First-principles data

crystal, symmetry, system, theory, remark, result
Hg5BeSe5Te, Pmm2, -, HSE12, -, calculated smallest direct gap 0.384 eV
Ba4Zr3TiO12, P4/mmm, at 4 GPa, HSE03, -, calculated smallest direct gap 3.169 eV
GeS3, P21/m, -, DFT (LDA), doubtful, calculated smallest direct gap 0.307 eV
Sc4C3, I-43d, +1% biaxial strain in the (001) plane, DFT-PBEsol, -, calculated smallest direct gap 0.210 eV
LiCuSe, P63/mmc, -, PBE0-1/3, -, calculated smallest direct gap 2.808 eV
mercury(II) oxide (HgO), P3221, -1.5% biaxial strain in the (10-10) plane, r2SCAN+D3(BJ), -, calculated smallest direct gap 1.498 eV
Sc4In3N7, I4/mmm, -0.5% biaxial strain in the (001) plane, rSCAN, -, calculated smallest direct gap 0.961 eV
Au2CO3, P21/m, -, DFT-HSE06, -, calculated smallest direct gap 2.479 eV
AsFBr2, Cm, -, DD-RSH-CAM, -, calculated smallest direct gap 5.213 eV
Sr3AsClBr2, P4/mmm, +0.5% biaxial strain in the (001) plane, DFT-HSE06, -, "calculated smallest direct gap 2.342 eV; hole mass (harmonic mean over directions) 0.411 m_e; energy relative to the unstrained cell 0.342 meV/atom; mean in-plane stress, positive in tension 0.415 GPa"
Mg2PbZn2Te5, I-4m2, -, MN15, -, calculated smallest direct gap 3.009 eV
C10H8N2S, P-1, -, HISS, -, calculated smallest direct gap 4.639 eV; hole mass (harmonic mean over directions) 2.926 m_e
Cd2InSbO6, R3, +2.25% uniaxial strain along [0001], DFT-PBEsol, -, calculated smallest direct gap 0.595 eV
Na2TlNbO4, I-42m, -, DFT-HSE06, -, calculated smallest direct gap 4.734 eV
C5FeO5, C2/c, -, GW (G0W0 from r2SCAN), -, calculated smallest direct gap 6.384 eV
zinc metaborate (ZnB2O4), I4/m, -, r2SCAN0, -, calculated smallest direct gap 7.074 eV
PNO, Cc, -, DD-r2SCANH, -, calculated smallest direct gap 9.021 eV
Li4CuCl5, R3m, -, TPSS, -, calculated smallest direct gap 1.983 eV
C20H16Br2, P-1, at 1.5 GPa, HSE06+D3, -, calculated smallest direct gap 4.247 eV
Ba5Bi4, Cmce, -, LAK, -, calculated smallest direct gap 0.588 eV
BaSrY2O5, P-1, +1.5% biaxial strain in the (001) plane, HSEsol, -, calculated smallest direct gap 4.704 eV
Na9PTe3, Pm-3m, -, PBEsol+D3(BJ), -, calculated smallest direct gap 0.833 eV
Ag2ZnSiO4, Pc, +0.8% biaxial strain in the (001) plane, DFT-r2SCAN, -, calculated smallest direct gap 1.077 eV
I3F, Cmc21, -, HSE06+D3, -, calculated smallest direct gap 2.389 eV; hole mass (harmonic mean over directions) 2.394 m_e